First-principles data

Bi₂Zn₂Sr (C2/m) | DFT-r2SCAN | V/N 29.2 Å3/atom
BeTe (P4₂/mnm), at 1 GPa | GFN1-xTB (tight binding) | V/N 22.3 Å3/atom
LaAlS2 (P21/m) | TPSS | V/N 21.5 Å3/atom
NbRh2Al (P4/mmm) | r²SCAN+rVV10+SOC | V/N 14.3 Å3/atom